Within PBEsol, Y<sub>3</sub>Rh<sub>2</sub>Ge<sub>3</sub> in Cmcm is found to have a theoretical density of 7.36 g/cm³ and a DOS(E<sub>F</sub>) of 0.46 per eV per atom.
Within r2SCAN, LaAg<sub>2</sub>Si<sub>2</sub> in I4/mmm is found to have a theoretical density of 6.89 g/cm³, an energy relative to the most stable decomposition products of -29 meV/atom and a DOS(E<sub>F</sub>) of 0.24 per eV per atom.
Within r2SCAN, BaPt<sub>2</sub>P<sub>2</sub> in P4/mmm is found to have a theoretical density of 9.50 g/cm³, an energy relative to the most stable decomposition products of 186 meV/atom, an atomization energy per atom of 4.89 eV per atom and a DOS(E<sub>F</sub>) of 0.65 per eV per atom.
Within r²SCAN+rVV10, CsScIn4Te8 in C2/m is found to have a theoretical density of 5.66 g/cm³ and an atomization energy per atom of 3.26 eV per atom.
Within r²SCAN+rVV10, Na2AuAs in Cmcm is found to have a theoretical density of 6.01 g/cm³, an energy relative to the most stable decomposition products of -76 meV/atom and an atomization energy per atom of 2.84 eV per atom.
SiHCl in Pnma was studied in r²SCAN+rVV10, where its theoretical density equals 1.83 g/cm³ and its atomization energy per atom equals 3.39 eV per atom.
Ca2GaNbO6 in R3 was studied in r2SCAN, where its theoretical density equals 4.86 g/cm³, its energy relative to the most stable decomposition products equals 4 meV/atom and its atomization energy per atom equals 6.00 eV per atom.
Lu<sub>2</sub>ZrSb<sub>2</sub> in P4/nmm was studied in r²SCAN+rVV10, where its theoretical density equals 8.85 g/cm³, its energy relative to the most stable decomposition products equals 11 meV/atom, its atomization energy per atom equals 5.15 eV per atom and its DOS(E<sub>F</sub>) equals 0.40 per eV per atom.